First-principles data

reaction ScHCp2* + H* → ScCp2* + H2* on Al/Sc-terminated Al3Sc(111) by harmonic transition-state theory on rev-vdW-DF2 (remark: this method missed its lab check on barriers; an adsorbate's ring lies on the surface, and has nearly left its metal; only an estimate, as no saddle converged) → log10 of the forward rate constant in s⁻¹ (200 °C, per site at unit coverages) 0.2, log10 of the forward rate constant in s⁻¹ (300 °C, per site at unit coverages) 2.4, log10 of the forward rate constant in s⁻¹ (400 °C, per site at unit coverages) 4.0
CHCCHCHCO* fragmentation step giving CHCHCCH* + CO* on an Ir(100) slab by harmonic transition-state theory on optB88-vdW//rev-vdW-DF2 (remark: the same calculation in rev-vdW-DF2 missed its lab check on barriers) → log10 of the forward rate constant in s⁻¹ (200 °C) 9.5, log10 of the forward rate constant in s⁻¹ (300 °C) 10.2, log10 of the forward rate constant in s⁻¹ (400 °C) 10.7, log10 of the backward rate constant in s⁻¹ (300 °C, per site at unit coverages) 1.3
elementary step Ni(CH3N(CH2)CH2CH2N(CH3)CH3)Cl2* → NiCl2* + CH3N(CH2)CH2CH2N(CH3)CH3* over Al–Ni-terminated NiAl(110) by harmonic transition-state theory on RPBE//rev-vdW-DF2 → log10 of the forward rate constant in s⁻¹ (200 °C) 10.6, log10 of the forward rate constant in s⁻¹ (300 °C) 11.1, log10 of the forward rate constant in s⁻¹ (400 °C) 11.4, log10 of the backward rate constant in s⁻¹ (300 °C, per site at unit coverages) 10.2
BF* + * → B* + F* on Rh(100), with * a surface site by harmonic transition-state theory on rev-vdW-DF2 (remark: this method missed its lab check on barriers) → log10 of the forward rate constant in s⁻¹ (200 °C) -5.3, log10 of the forward rate constant in s⁻¹ (300 °C) -2.1, log10 of the forward rate constant in s⁻¹ (400 °C) 0.1, log10 of the backward rate constant in s⁻¹ (300 °C, per site at unit coverages) 6.3
reaction Ni(iPr-dad)2* → Ni(iPr-dad)* + iPr-dad* on Ni(111), iPr-dad: 1,4-diisopropyl-1,4-diazabutadiene by harmonic transition-state theory on RPBE//rev-vdW-DF2 (remark: the barrier may be far too high, as the path may not begin at the reactant's lowest pose; DFT didn't follow the whole path; the reactant is unbound in this method, so this means little) → log10 of the forward rate constant in s⁻¹ (200 °C) 2.1, log10 of the forward rate constant in s⁻¹ (300 °C) 4.3, log10 of the forward rate constant in s⁻¹ (400 °C) 5.9
surface step CH3CCHCCH2* → CH2CCH* + CH3C* on aluminum/copper-terminated θ-CuAl2(101) by harmonic transition-state theory on rev-vdW-DF2 (remark: this method missed its lab check on barriers; the surface itself rearranges; a much lower path may exist) → log10 of the forward rate constant in s⁻¹ (200 °C) -5.2, log10 of the forward rate constant in s⁻¹ (300 °C) -2.1, log10 of the forward rate constant in s⁻¹ (400 °C) 0.2, log10 of the backward rate constant in s⁻¹ (300 °C, per site at unit coverages) 4.3
reaction MoCp2Cl2* → MoCp2Cl* + Cl* on Mo(110) precovered with 3.4 C2H5 per nm², cell cross-section 1.75 nm^2 by harmonic transition-state theory on rev-vdW-DF2 (remark: this method missed its lab check on clean surfaces' barriers; an adsorbed state may be short-lived; it may split as it lands; may be too fast, as any rise to the separated fragments isn't counted) → log10 of the forward rate constant in s⁻¹ (200 °C) 9.4, log10 of the forward rate constant in s⁻¹ (300 °C) 9.9, log10 of the forward rate constant in s⁻¹ (400 °C) 10.2
surface step CoH(PF3)4(ads) → CoH(PF3)3(ads) + PF3(ads) on Co/Si-terminated CoSi(100) with a preadsorbed Cl coverage of 6.4 nm⁻², cell cross-section 1.56 nm^2 by harmonic transition-state theory on r²SCAN+rVV10//rev-vdW-DF2 (remark: the same calculation in rev-vdW-DF2 missed its lab check on clean surfaces' barriers; the energy of spin polarization is rev-vdW-DF2's; the slab's lower magnetic state isn't used; may be too fast, as any rise to the separated fragments isn't counted) → log10 of the forward rate constant in s⁻¹ (200 °C) -2.5, log10 of the forward rate constant in s⁻¹ (300 °C) 0.2, log10 of the forward rate constant in s⁻¹ (400 °C) 2.1, log10 of the reaction probability per collision from the gas (300 °C, if the layer doesn't block it) -12.8
reaction Ti(N(CH3)2)2(NH)Cl* → Ti(N(CH3)2)2(HCl)N* on N/Ti-terminated TiN(100) by harmonic transition-state theory on RPBE//rev-vdW-DF2 (remark: probably too high; no saddle, and the path may rise further) → log10 of the forward rate constant in s⁻¹ (200 °C) -7.6, log10 of the forward rate constant in s⁻¹ (300 °C) -3.5, log10 of the forward rate constant in s⁻¹ (400 °C) -0.6
reaction Al(iPr-amd)Cl* → Al(iPr-amd)* + Cl* on Al-terminated Ni2Al3(10-11), iPr-amd: N,N'-diisopropylacetamidinate by harmonic transition-state theory on optB88-vdW//rev-vdW-DF2 (remark: the same calculation in rev-vdW-DF2 missed its lab check on barriers) → log10 of the forward rate constant in s⁻¹ (200 °C) 2.1, log10 of the forward rate constant in s⁻¹ (300 °C) 4.2, log10 of the forward rate constant in s⁻¹ (400 °C) 5.7, log10 of the backward rate constant in s⁻¹ (300 °C, per site at unit coverages) 5.9
Al(CH3CH(CH2)CH3)2* + RuF5* → Al(CH3CH(CH2)CH3)2F* + RuF4* on the Al-terminated RuAl(100) surface by harmonic transition-state theory on rev-vdW-DF2 (remark: this method missed its lab check on barriers; a lower minimum lies just before the saddle; only an estimate, as no saddle converged) → log10 of the forward rate constant in s⁻¹ (200 °C, per site at unit coverages) 10.7, log10 of the forward rate constant in s⁻¹ (300 °C, per site at unit coverages) 11.1, log10 of the forward rate constant in s⁻¹ (400 °C, per site at unit coverages) 11.4
reaction AlH3(N(CH3)3)* → AlH3* + N(CH3)3* on Ru(0001) precovered with 3.1 Me-amd per nm², 1.59 nm² cell, Me-amd: N,N'-dimethylacetamidinate by harmonic transition-state theory on r²SCAN+rVV10//rev-vdW-DF2 (remark: the same calculation in rev-vdW-DF2 missed its lab check on clean surfaces' barriers; the barrier may be too high, as the path starts above the reactants' lowest state; may be too fast, as any rise to the separated fragments isn't counted) → log10 of the forward rate constant in s⁻¹ (200 °C) 4.2, log10 of the forward rate constant in s⁻¹ (300 °C) 5.8, log10 of the forward rate constant in s⁻¹ (400 °C) 7.0, log10 of the reaction probability per collision from the gas (300 °C, if the layer doesn't block it) 0.0
reaction Si2H6* → 2 SiH3* on Si-terminated tetragonal MoSi2(112) precovered with 3.6 (Cp) per nm², cell cross-section 1.65 nm^2 by harmonic transition-state theory on r²SCAN+rVV10//rev-vdW-DF2 (remark: the same calculation in rev-vdW-DF2 missed its lab check on clean surfaces' barriers; the barrier may be too high, as the path starts above the reactants' lowest state; the layer rearranges into a higher form than its reference, and a lower one may exist; the search may have missed a lower arrangement of the layer) → log10 of the forward rate constant in s⁻¹ (200 °C) -5.3, log10 of the forward rate constant in s⁻¹ (300 °C) -2.4, log10 of the forward rate constant in s⁻¹ (400 °C) -0.4, log10 of the reaction probability per collision from the gas (300 °C, if the layer doesn't block it) -15.1
reaction Al(CH3CH(CH2)CH3)* + H* → Al* + CH3CH(CH3)CH3* on Al/Cu-terminated η2-CuAl(001) (axes b < c < a) by harmonic transition-state theory on RPBE//rev-vdW-DF2 (remark: a lower minimum lies just before the saddle) → log10 of the forward rate constant in s⁻¹ (200 °C, per site at unit coverages) -1.6, log10 of the forward rate constant in s⁻¹ (300 °C, per site at unit coverages) 0.9, log10 of the forward rate constant in s⁻¹ (400 °C, per site at unit coverages) 2.7
Co(CO)3(NO)(ads) → Co(CO)2(NO)(ads) + CO(ads) on CoSi2(111) (Si termination, H precoverage 8.1 nm⁻²), cell cross-section 1.12 nm^2 by harmonic transition-state theory on optB88-vdW//rev-vdW-DF2 (remark: the same calculation in rev-vdW-DF2 missed its lab check on clean surfaces' barriers; the layer rearranges into a lower form than its reference; counts from the reactant's rearranged layer; the top may be too high, as its layer is in a higher form than the reactant's; may be too fast, as any rise to the separated fragments isn't counted) → log10 of the forward rate constant in s⁻¹ (200 °C) 4.1, log10 of the forward rate constant in s⁻¹ (300 °C) 5.4, log10 of the forward rate constant in s⁻¹ (400 °C) 6.4
SiHCl3* → SiCl3* + H* on Ni/Si-terminated NiSi(111) with 1.9 EtCp/nm² preadsorbed, cell cross-section 1.54 nm^2 by harmonic transition-state theory on rev-vdW-DF2 (remark: this method missed its lab check on clean surfaces' barriers; the saddle is mainly another motion than the bond's breaking; may be too fast, as any rise to the separated fragments isn't counted) → log10 of the forward rate constant in s⁻¹ (200 °C) 9.0, log10 of the forward rate constant in s⁻¹ (300 °C) 9.5, log10 of the forward rate constant in s⁻¹ (400 °C) 9.9